We ran SCAN+rVV10 on NiAl4Si in P4/mmm, No. 123 (on the lattice of PtAl4Si) and found that its DOS within ~0.2 eV of EF is 0.308 states/eV per atom.